GGA-PBEsol predicts that a single W adatom on Ru(0001) with Pb in a quarter of its top layer (remark: not checked against measurements; a lower route may have been missed; a lower site may have been missed; the adatom is metastable, as it's lower once it enters or rearranges the surface; it may sink or react before it hops; the added element's arrangement is assumed) has a barrier for exchange with a surface atom of 1.780 eV.